Calculated properties

chalcopyrite CuAlS2 by r²SCAN → crystal density 3.50 g/cc, decomposition energy (negative if stable) -62 meV/atom, cohesive energy (E_coh) 4.32 eV atom⁻¹; vs experimental value: density 3.45 g/cm³
Zn3BN3 (P6_3/m) by r²SCAN → crystal density 4.98 g/cc, decomposition energy (negative if stable) 39 meV/atom, cohesive energy (E_coh) 3.94 eV atom⁻¹
Ta2Ni8Cu2Zn5Al3 (R-3m) by r²SCAN → crystal density 9.12 g/cc, decomposition energy (negative if stable) 31 meV/atom, cohesive energy (E_coh) 4.29 eV atom⁻¹, density of states at the Fermi level 0.49 per eV per atom
Na2FePdF7 (Imma) by r2SCAN+U → crystal density 3.81 g/cc
Cr2ZrO4 (I41/a) by r²SCAN → crystal density 5.80 g/cc, decomposition energy (negative if stable) 106 meV/atom, cohesive energy (E_coh) 6.09 eV atom⁻¹
YPdPt4Al2 (I4/mmm) by r²SCAN → crystal density 13.55 g/cc, decomposition energy (negative if stable) -31 meV/atom, cohesive energy (E_coh) 5.90 eV atom⁻¹, density of states at the Fermi level 0.20 per eV per atom
V2NiIn5 (P4/mbm) by LDA → crystal density 8.73 g/cc, decomposition energy (negative if stable) 128 meV/atom, density of states at the Fermi level 0.28 per eV per atom
Ta3BC2 (Pmmn) by r²SCAN → crystal density 14.24 g/cc, decomposition energy (negative if stable) 23 meV/atom, cohesive energy (E_coh) 8.28 eV atom⁻¹, density of states at the Fermi level 0.31 per eV per atom
BaLa5Ir3 (Pnma) by r²SCAN → crystal density 7.34 g/cc, decomposition energy (negative if stable) 9 meV/atom, cohesive energy (E_coh) 5.42 eV atom⁻¹, density of states at the Fermi level 0.69 per eV per atom
Nb3MnP4 (P-6m2) by r2SCAN+rVV10 → crystal density 6.16 g/cc, decomposition energy (negative if stable) 14 meV/atom, cohesive energy (E_coh) 5.72 eV atom⁻¹, density of states at the Fermi level 0.27 per eV per atom
ZrNb2O7 (C2/c) by r2SCAN+rVV10 → crystal density 5.28 g/cc, decomposition energy (negative if stable) 23 meV/atom, cohesive energy (E_coh) 7.12 eV atom⁻¹
Cs4NaPb(N3)S3 (P1) by r²SCAN → crystal density 3.95 g/cc, cohesive energy (E_coh) 3.31 eV atom⁻¹
NiAsO3 (R-3) by r2SCAN+U → crystal density 5.82 g/cc, decomposition energy (negative if stable) 271 meV/atom
LaAlSi2 (P-6m2) by r²SCAN → crystal density 3.98 g/cc, decomposition energy (negative if stable) 132 meV/atom, cohesive energy (E_coh) 4.65 eV atom⁻¹, density of states at the Fermi level 0.46 per eV per atom
LaGa3N4 (I-42m), no spin by r²SCAN → crystal density 6.24 g/cc, cohesive energy (E_coh) 4.62 eV atom⁻¹
SrSn2Sb2As2 (R-3m) by r²SCAN → crystal density 5.88 g/cc, decomposition energy (negative if stable) 0 meV/atom, cohesive energy (E_coh) 3.19 eV atom⁻¹, density of states at the Fermi level 0.03 per eV per atom